| crystal | space group | case | theory | remark | result |
|---|---|---|---|---|---|
| orthorhombic Zr4C3O | Cmmm, orthorhombic | - | DFT-r2SCAN | - | N(E) within ~0.4 eV of E_F 0.246 states/eV per atom; G_H 163.9 GPa; polycrystalline Young's modulus (Hill) 396.1 GPa; polycrystalline Poisson's ratio ν (Hill average) 0.209; polycrystalline longitudinal sound velocity 8.124 km s⁻¹; polycrystalline transverse sound velocity 4.930 km s⁻¹ |
| tetragonal Ti5CrRh4 | P4/mmm, tetragonal | (101) slab, 11.7 Å film | DFT-r2SCAN | doubtful | surface energy γ 2.29 J m-2 |
| H4CuBO4Cl | P4/n | neutral B vacancy, 44-atom cell, from the pure elements | DFT-PBEsol | - | formation energy E_f 9.22 eV |
| HfSSe | P21/m | sheet, 1 layer | rev-vdW-DF2 | - | fraction of incident light absorbed by the unsupported film at 589 nm 14.67 %; fraction of incident light absorbed by the unsupported film at 193 nm 14.55 % |
| trigonal Hf9Zr13Ta2N24 | P3, trigonal | far pair | DFT-HSE06 | doubtful: it includes the strain energy of another functional's geometry | pair association energy (negative favors association) -0.009 eV |
| monoclinic BaTeO4 | P21/c, monoclinic | (001) slab, 20.3 Å film | DFT-r2SCAN | - | ionization potential (IP) 5.56 eV |
| monoclinic Sc3GaN4 | C2/m, monoclinic | - | HSE12+SOC | - | calculated band-gap energy 2.01 eV |
| Zr | Fm-3m | Hf substituting for Zr, 1 in 27 | r²SCAN+SOC | - | N(E) within ~0.4 eV of E_F 1.400 states/eV per atom |
| monoclinic TaPt3Ni | C2/c, monoclinic | (001) slab, 4.4 Å film | DFT-HSE06 | - | N(E) within ~0.2 eV of E_F 0.541 states/eV per atom |
| Cd3Zn2SSe4 | Cm | neutral Se vacancy (next to 3 Cd and 1 Zn), 30-atom cell, from the pure elements | r²SCAN+D3(BJ)-ATM | - | formation energy E_f 2.70 eV |
| GaAlBi2 | I-42d | (110) surface, 4.5 Å film | PET-OMat-S (machine-learned potential) | - | surface energy γ 0.30 J m-2 |
| Pd4CoCu3O8 | R-3m | - | SOGGA11 | doubtful: it includes the strain energy of another functional's geometry | E_f -0.22 eV/atom |
| Sr2Ir4InGe3 | C222 | Cu substituting for Ge (4-fold site), 1 in 9 | DFT-PBEsol | - | substitution energy 0.97 eV |
| monoclinic Ag2Ga2SeTe3 | C2, monoclinic | Sb replacing Te (site 2 of 2), 1 in 12 | OFR2 | doubtful: the moment doesn't fit the electron count, so bands are partly filled on this k-mesh | calculated largest gap near E_F 0.249 eV; calculated HOMO-LUMO gap 0.000 eV |
| Sr2ZnNSb | P21/m | neutral Sb-on-Zn antisite, 30-atom cell, from the pure elements | DFT-HSE06 | doubtful: it includes the strain energy of another functional's geometry | formation energy E_f 1.79 eV |
| orthorhombic BaZnO2 | Pnma, orthorhombic | (100) slab, 6.0 Å film | DFT-r2SCAN | - | surface energy γ 0.87 J m-2 |